DFT results

| Crystal | System | Theory | Sr–O(carboxyl) distance [Å] | Shortest bond distance between strontium and an aqua ligand [Å] | Longest Sr–O(H2O) bond [Å] |
|---|---|---|---|---|---|
| Sr(C4H5O6)(H2O)7⁺ (aq) | dodecahedral, singlet, ligand bound by 1 carboxyl O, protonated at alcohol O ×2 and carboxyl O; ligand, in any protonation state: L-tartrate | B3LYP-D4/C-PCM with no outer waters | 2.563 | 2.607 | 2.673 |